Calculated properties

Q: What does HSE06 + one-dimensional multiphonon theory give for Li replacing Zn in indium gallium zinc oxide (InGaZnO4) (space group P2/m, no. 10) (with its cations ordered, net spin 2 μB at charge +1 and 1 μB at charge 0) (remark: the carrier changes its orbital on the way; from an extrapolated curve; other routes probably dominate; such values missed their lab check badly, and real capture can be far faster)?
A: The direct multiphonon electron capture cross-section at 300 K, charge state +1 is 1.9e-23 cm², the direct multiphonon electron capture cross-section at 450 K, charge state +1 is 2.8e-22 cm², the nonradiative electron capture coefficient at 300 K, direct multiphonon emission, for a center initially in charge state +1 is 4.4e-16 cm³/s and the Ea of the electron capture cross section around 300 K, defect initially in charge state +1 is 0.16 eV.

Task: estimate the HSE06 + one-dimensional multiphonon theory result for P on O's site in monoclinic HfO2 (space group P21/c) (on the O site with 4 Hf neighbours at a mean 2.20 Å, net spin 0 μB at charge +3 and 1 μB at charge +2, in a metastable form at charge +2) (remark: it has rearranged away from the named sites; one charge is never the lowest (negative U); the carrier changes its orbital on the way; from an extrapolated curve; near or past the s-wave limit, so it only shows fast capture; such values missed their lab check badly, and real capture can be far faster).
Answer: direct multiphonon electron capture cross-section at 300 K, charge state +3 3.3e-13 cm², direct multiphonon electron capture cross-section at 150 K, charge state +3 6.7e-13 cm², direct multiphonon electron capture cross-section at 450 K, charge state +3 2.1e-13 cm², nonradiative electron capture coefficient at 300 K, direct multiphonon emission, for a center initially in charge state +3 3.1e-06 cm³/s and Ea of the electron capture cross section around 300 K, defect initially in charge state +3 -0.03 eV